Calculated properties

1. gas-phase ligand exchange Cu(P(CH3)3)(acac) + AlH3 → CuH(P(CH3)3) + AlH2(acac), acac: acetylacetonate: ωB97X-D3(BJ) reacting Cu-O bond length in reactant 1 1.99 angstrom, Mayer bond order (MBO) of the reactive Cu–O bond in the first reactant 0.83, Cu partial charge in the first reactant (Hirshfeld scheme) 0.29 e, d(Al–H) of the reacting bond in the second reactant 1.59 angstrom, BO_Mayer(Al–H) of the reacting bond in reactant 2 0.95, Al Hirshfeld charge (reactant 2) 0.49 e
2. gaseous Cu(acac)(C2H4)⁺, doublet, cation of: (acetylacetonato)(ethylene)copper: ωB97X-D3(BJ) r(Cu-O) (center to ligand) 2.025 angstrom, r(Cu-C) (center to ligand) 2.054 angstrom, C2H4-Cu-O angle 135 degrees, angle subtended at Cu by two O atoms 90 °
3. gas-phase reaction CuCl + H₂O₂ → Cu(OOH) + HCl: ωB97X-D3(BJ) r_Cu–O (new bond in product 1) 1.82 angstrom, Mayer bond index for the Cu-O bond formed in the first product 0.86, Hirshfeld stockholder charge on the first product's copper atom 0.43 e, distance between the newly bonded H and Cl atoms in the second product 1.28 angstrom, Mayer bond order between the newly bonded H and Cl atoms in the second product 0.99
4. the transition state of the gas-phase protolysis Cu(acac)2 + HCOOH → Cu(HCOO)(acac) + Hacac, doublet path; Hacac: acetylacetone (enol), acac: acetylacetonate: ωB97X-D3(BJ) d(Cu–O) of the breaking bond 2.00 angstrom, Mayer bond order (MBO) of the Cu–O bond being broken 0.40, d(H–O) of the breaking bond 1.67 angstrom, Mayer bond order (MBO) of the H–O bond being broken 0.13, bond-forming Cu···O distance 1.92 angstrom, Mayer bond order of the forming Cu-O bond 0.71
5. gaseous Cu(hfac)(CO), hfac: hexafluoroacetylacetonato: PBE0-D3(BJ) Cu-O bond distance, center to ligand 1.942 angstrom, Cu-C bond distance, center to ligand 1.775 angstrom, intrinsic atomic orbital charge on the central Cu 0.83 e, Bader partial charge on the Cu centre 0.80 e
6. gaseous Cu(OtBu), name: (tert-butoxo)copper: ωB97X-D3(BJ) Cu–O distance 1.799 angstrom
7. gaseous CuO⁺, triplet, cation of: copper monoxide: ωB97X-D3(BJ) Cu–O distance 1.820 angstrom
8. product complex of the gas-phase ligand exchange Cu(acac)2 + SiH2Cl2 → CuH(acac) + SiHCl2OC(CH3)(CHC(CH3)(O)), doublet; acac: acetylacetonate: ωB97X-D3(BJ) r(Cu–O) of the scissile bond 3.16 angstrom, Mayer bond order of the reaction's scissile Cu–O bond 0.00, r(Si–H) of the scissile bond 1.65 angstrom, Mayer bond order of the reaction's scissile Si–H bond 0.51, Cu–H separation for the bond created by the reaction 1.66 angstrom, copper-hydrogen bond order from Mayer analysis for the bond that the reaction forms 0.42
9. transition state of the gas-phase protolysis Cu(acac)2 + HCl → Cu(acac)Cl + Hacac, doublet path; Hacac: acetylacetone (enol), acac: acetylacetonate: ωB97X-D3(BJ) d(Cu–O) of the breaking bond 2.02 angstrom, Mayer bond order (MBO) of the Cu–O bond being broken 0.62, d(H–Cl) of the breaking bond 1.99 angstrom, Mayer bond order (MBO) of the H–Cl bond being broken 0.23, bond-forming Cu···Cl distance 2.43 angstrom, Mayer bond order of the forming Cu-Cl bond 0.50
10. gaseous Cu(OH)⁺, doublet, cation of: hydroxocopper: ωB97X-D3(BJ) Cu–O distance 1.821 angstrom
11. gas-phase ligand exchange Cu(acac)2 + AlH(CH3)2 → CuH(acac) + Al(acac)(CH3)2, acac: acetylacetonate: ωB97X-D3(BJ) reacting Cu-O bond length in reactant 1 1.92 angstrom, Mayer bond order (MBO) of the reactive Cu–O bond in the first reactant 1.16, Cu partial charge in the first reactant (Hirshfeld scheme) 0.65 e, d(Al–H) of the reacting bond in the second reactant 1.59 angstrom, BO_Mayer(Al–H) of the reacting bond in reactant 2 0.94, Al Hirshfeld charge (reactant 2) 0.55 e